Calculated properties

tetragonal Al5PtCo4 in No. 123, neutral Co_Al (site 3 of 3), vs. pure elements, 40 atoms/cell by r²SCAN+rVV10 => E_form 1.4 eV
rhombohedral Y8C3NS4 in No. 166, neutral Vac_C, vs. pure elements, 32 atoms/cell by r²SCAN+D3(BJ) => E_form 2.2 eV
trigonal ZnCu8La3 in No. 156, neutral Vac_La (next to 12 Cu, 1 La and 3 Zn), vs. pure elements, 36 atoms/cell by GGA-PBEsol (remark: doubtful: a reported test of magnetic order or of stability may not show what is said of it) => E_form 1.7 eV
tetragonal Ga4Pd3IrLa2 in No. 115, neutral Pd_La, vs. pure elements, 30 atoms/cell by PET-MAD-S 1.6 (machine-learned potential) => E_form 3.2 eV
AuAg5Te8 in I-4, neutral Au interstitial, 28-atom cell, from the pure elements by MACE-MPA-0 (machine-learned potential) => E_form 0.2 eV
orthorhombic YB in No. 63, neutral H_i, 36-atom supercell, B-rich conditions by PET-MAD-S 1.6 (machine-learned potential) => E_form -1.0 eV
monoclinic VW2Ta5C8 in No. 8, neutral Va_C (next to 6 Ta), vs. pure elements, 48 atoms/cell by r²SCAN+SOC => E_form 0.6 eV
tetragonal CuAg2SiS4 in No. 82, neutral Cu_Si, vs. pure elements, 32 atoms/cell by r²SCAN => E_form 2.6 eV
rhombohedral NbTi4CN4 in No. 160, neutral Vac_N (site 2 of 4), vs. pure elements, 40 atoms/cell by GGA-PBEsol => E_form 2.7 eV
La2ScGe2 in P4/mbm, neutral Ge interstitial, 30-atom cell, from the pure elements by r²SCAN+SOC => E_form -0.6 eV
cubic Bi4Ba3O12 in No. 204, neutral Vac_Bi, vs. pure elements, 38 atoms/cell by SevenNet-l3i5 (machine-learned potential) => E_form 6.4 eV
Sc5GaN6 in C2/m, neutral Sc vacancy (site 3 of 3), 36-atom cell, from the pure elements by mBEEF (remark: doubtful: it includes the strain energy of another functional's geometry) => E_form 9.5 eV
tetragonal BiPd6Ta in No. 123, neutral Vac_Ta, vs. pure elements, 32 atoms/cell by PET-MAD-S 1.6 (machine-learned potential) => E_form 1.8 eV
kaliochalcite (KH3Cu2S2O10), neutral Cu_i, vs. pure elements, 36 atoms/cell by GGA-PBEsol => E_form 1.2 eV
Nb4GaC2P in P-6m2, neutral P vacancy, 32-atom cell, from the pure elements by r²SCAN+rVV10+SOC (remark: doubtful: it includes the strain energy of another functional's geometry) => E_form 3.0 eV
orthorhombic Sn2Cu3Pd3 in No. 25, neutral Pd_Cu (site 1 of 2), vs. pure elements, 32 atoms/cell by GGA-PBEsol => E_form -0.6 eV
orthorhombic MoTiW2S8 in No. 25, neutral Vac_S (next to 2 Ti and 1 W), vs. pure elements, 24 atoms/cell by HSE06+D3(BJ) (remark: doubtful: it includes the strain energy of another functional's geometry) => E_form 2.6 eV
monoclinic AlGaInSb3 in No. 6, neutral Vac_In (site 1 of 2), vs. pure elements, 48 atoms/cell by r²SCAN+rVV10 (remark: doubtful) => E_form 2.0 eV
monoclinic HfSc6MgN8 in No. 12, neutral Vac_N (next to 1 Mg and 5 Sc), vs. pure elements, 48 atoms/cell by r²SCAN => E_form 3.8 eV
triclinic Al2In2AsSb3 in No. 1, neutral Vac_Al (next to 2 As and 2 Sb), vs. pure elements, 32 atoms/cell by rev-vdW-DF2 (remark: doubtful: it includes the strain energy of another functional's geometry) => E_form 2.5 eV
monoclinic Ga5In2As5Sb2 in No. 8, neutral Vac_In (next to 3 As and 1 Sb), vs. pure elements, 42 atoms/cell by r²SCAN+rVV10 (remark: doubtful: it includes the strain energy of another functional's geometry) => E_form 3.2 eV
monoclinic ZnHf4N2 in No. 11, neutral N_i, vs. pure elements, 28 atoms/cell by r²SCAN (remark: doubtful) => E_form -1.6 eV
monoclinic GeSi7C7Sn in No. 8, neutral Vac_C (site 5 of 7), vs. pure elements, 48 atoms/cell by GGA-PBEsol => E_form 1.4 eV
orthorhombic Pt5W in No. 65, neutral Vac_W, 36-atom supercell, Pt-rich conditions by r²SCAN => E_form -0.2 eV
tetragonal MnCuTlSe2 in No. 119, neutral Mn_Cu, vs. pure elements, 25 atoms/cell by PET-OMat-S (machine-learned potential) (remark: not the ground state) => E_form 0.6 eV
tetragonal ordered In0.625Ga0.375Te in No. 139, neutral Vac_In (site 2 of 2), vs. pure elements, 32 atoms/cell by PET-OMat-S (machine-learned potential) => E_form 0.8 eV
tetragonal Cu4Ba2GeSb3 in No. 115, neutral Sb_Cu (site 1 of 3), vs. pure elements, 30 atoms/cell by r²SCAN+SOC (remark: doubtful: it includes the strain energy of another functional's geometry) => E_form 1.5 eV
orthorhombic CuPS in No. 62, neutral S_P, vs. pure elements, 24 atoms/cell by LDA (remark: doubtful: it includes the strain energy of another functional's geometry) => E_form 0.9 eV
monoclinic Hf2Se3 in No. 11, neutral Se_i, 30-atom supercell, Se-rich conditions by optB88-vdW (remark: doubtful: it includes the strain energy of another functional's geometry) => E_form 1.9 eV
monoclinic Zn5Cd2MgO8 in No. 6, neutral Vac_O (site 2 of 8), vs. pure elements, 32 atoms/cell by HSE06 => E_form 4.1 eV
Sr3YIr8 in Cm, neutral He interstitial, 36-atom cell, from the pure elements by r²SCAN => E_form 2.5 eV
trigonal In9Zr2 in No. 147, neutral Vac_Zr, 33-atom supercell, In-rich conditions by mBEEF (remark: doubtful: it includes the strain energy of another functional's geometry) => E_form 0.0 eV